Simulation summary

Calculations on Au3Sn2Sb2 [C2/m] with r2SCAN+rVV10 yield a resistivity × MFP, worst axis of 19.3 ×10⁻¹⁶ Ω m².

Calculations on Pt5Cu2Au [Pbam] with r²SCAN yield a resistivity × MFP, worst axis of 10.6 ×10⁻¹⁶ Ω m².

With r²SCAN, we obtain for Sc3Hf2Zr [P2_1/m] a resistivity × MFP, worst axis of 19.5 ×10⁻¹⁶ Ω m².

With r²SCAN, we obtain for La6Ir2O [P21/c] a resistivity × MFP, worst axis of 46.7 ×10⁻¹⁶ Ω m².

Calculations on YPt2In [P6_3/mmc] with r²SCAN yield a resistivity × MFP, worst axis of 16.8 ×10⁻¹⁶ Ω m².

Calculations on Zr2ZnIn [P4/mmm] with r²SCAN yield a resistivity × MFP, worst axis of 22.6 ×10⁻¹⁶ Ω m².

With r²SCAN, we obtain for HfRh6SiP3 [P-6] a resistivity × MFP, worst axis of 57.0 ×10⁻¹⁶ Ω m².

Calculations on Au3GaSn [P2_1/m] with r²SCAN yield a resistivity × MFP, worst axis of 17.7 ×10⁻¹⁶ Ω m².

Calculations on Pa3Ru2RhGa3 [P-62m] with r²SCAN yield a resistivity × MFP, worst axis of 32.6 ×10⁻¹⁶ Ω m².

With r²SCAN, we obtain for HfCoPt2 [I4/mmm] a resistivity × MFP, worst axis of 17.9 ×10⁻¹⁶ Ω m² and a transport spin polarization Pt of 12 %.

With r²SCAN, we obtain for La2SnSi2 [Cmmm] a resistivity × MFP, worst axis of 23.9 ×10⁻¹⁶ Ω m².

With r²SCAN, we obtain for Ba5Al5P [P-6m2] a resistivity × MFP, worst axis of 179 ×10⁻¹⁶ Ω m².

Calculations on CrTiVTe4 [Cm] with r²SCAN yield a resistivity × MFP, worst axis of 363 ×10⁻¹⁶ Ω m² and a transport spin polarization Pt of 98 %.

Calculations on D022 tantalum trialuminide [I4/mmm] with r²SCAN yield a resistivity × MFP, worst axis of 63.3 ×10⁻¹⁶ Ω m².

Calculations on Zr4TiZn [Cmmm] with r²SCAN yield a resistivity × MFP, worst axis of 17.5 ×10⁻¹⁶ Ω m² and a transport spin polarization Pt of 14 %.

Calculations on La2CoCu [P2_1/m] with r²SCAN yield a resistivity × MFP, worst axis of 32.4 ×10⁻¹⁶ Ω m².